Computed values

[Ru(C5H7O2)(OH)(H2O)3](aq), octahedral, singlet, ligand bound by 2 carbonyl O; ligand, in any protonation state: acetylacetonate by B3LYP-D4/C-PCM with 12 explicit outer waters -> average Ru–O_carbonyl distance 2.045 Å, mean Ru–OH bond distance 2.112 Å, ⟨r(Ru–OH2)⟩ 2.190 Å, H-bond count with outer waters (solute as donor) 6, n_HB accepted from outer-shell waters 8
c-silicon, Ga_{Si}–Mn_{i}, total spin moment of 5 μB in the +1 charge state and 4 μB in the 0 charge state by HSE06 (remark: such values missed their lab check) -> Franck–Condon shift d_FC in charge state +1, from the geometry of charge state 0 0.08 eV, Huang–Rhys factor on the q = +1 potential energy surface, starting from the q = 0 structure 3.4, effective phonon energy ħΩ in charge state +1, along the +1/0 configuration coordinate 24 meV, Franck–Condon shift d_FC in charge state 0, from the geometry of charge state +1 0.07 eV, Huang–Rhys factor on the q = 0 potential energy surface, starting from the q = +1 structure 3.1, effective phonon energy ħΩ in charge state 0, along the +1/0 configuration coordinate 24 meV
amorphous Ga-Zn oxide (Ga:Zn = 1:1), O atom (neighbours Ga at 1.89 Å (which has 4 O), Ga at 1.94 Å (5 O), Zn at 1.99 Å (3 O), Zn at 2.18 Å (4 O); 2.5 Å from the defect) at an O vacancy (charge 0; the missing O was bonded to 1 Ga and 3 Zn; nearest metals Zn at 1.5 Å, Ga at 1.7 Å, Zn at 1.8 Å, Zn at 2.5 Å and Ga at 3.3 Å) by LAK with a full core hole on r2SCAN geometries (remark: such values missed their lab check; a learned potential made the glass) -> ΔE_onset (O K-edge XAS, relative to the same atom without the defect) -0.04 eV, shift in the center of gravity of the O K-edge absorption relative to the same atom without the defect 0.00 eV
S/Al3Ta(110) (Al-terminated surface), 1.4 × 10¹⁴ S atoms/cm², lowest-energy position by r2SCAN+rVV10 on rescaled rev-vdW-DF2 geometries (remark: the same calculation in rev-vdW-DF2 missed its lab check on pure metals) -> ΔE_ads for H2S(g) + * → S* + H2(g) (negative if exothermic) -1.93 eV